First-principles data

Compound; Space group; Theory; Remark; Average electron effective mass [m₀]
tetragonal SrBeSi2As4; I-4; r2SCAN; doubtful: the gap is so narrow that the bands may be inverted; 0.10
cubic K2NaP; F-43m; r2SCAN; -; 0.19
rhombohedral Sr2BN2I; R-3m; revTPSS; -; 0.38
tetragonal ordered ZnSe0.2Te0.8; I-4; LDA; -; 0.07
trigonal SrCuO6I; P312; r2SCAN+D4; -; 2.32
monoclinic Rb2SnZn2Te4; C2/m; LDA; doubtful; 0.38
MgAgScTe3; Cm; SCAN; doubtful; 1.39
rhombohedral Ag3SF; R3; r2SCAN+D3(BJ); -; 0.29
Hg2Te2SeS3; Cm; rVV10; doubtful: the gap is so narrow that the bands may be inverted; 0.54
Sr3GeO; Imma; HSE06; -; 0.14
ScCu2GaO4; P-3m1; PBEsol; -; 0.47
cubic Na2CaZnF6; Fm-3m; r2SCAN; -; 0.57
tetragonal TiSi3C4; P-4m2; MS2; doubtful; 0.39
orthorhombic RbAuSeS; Pmc2_1; r2SCAN+rVV10; -; 0.64
tetragonal zinc diphosphide; I4_122; SCAN; -; 0.27
rhombohedral ordered BeZnS1.25Se0.75; R3m; r2SCAN; -; 0.30
MgZnSi2Sb3P; P1; N12; doubtful; 0.18
orthorhombic ordered CsNa0.5Li0.5Te0.5Se0.5; I2_12_12_1; PBEsol+D3(BJ); -; 0.62
monoclinic InNbS4; P2/c; HLE17; doubtful; 0.73
monoclinic LuYO3; P2/m; PBEsol; -; 0.48
Al5P2AsBi2; I-4m2; PBEsol; doubtful: the gap is so narrow that the bands may be inverted; 0.15
cubic zinc hexafluorotitanate; Fm-3m; MS-PBEl; doubtful; 8.33
monoclinic LuYTa2O8; P2; r2SCAN+rVV10; -; 1.80
MgCdSi2P4; I-4; WC; -; 0.43
triclinic RbGaBrCl2; P1; r2SCAN; -; 0.91
monoclinic PbZn2CdSe2Te2; Cm; PBEsol; doubtful; 0.48
triclinic AgZnVSO3; P1; TASK; -; 1.68
RbCdPO4; I-4; optB88-vdW; -; 0.51
rhombohedral ordered Mg0.25Hg0.5Zn0.25Se; R3m; r2SCAN; -; 0.06
Sc3InGaN5; Imm2; TASK; doubtful; 0.84
tetragonal magnesium indium telluride; P-42m; PBEsol; -; 0.12
YSc2AlN4; Pmmm; r2SCAN; -; 0.30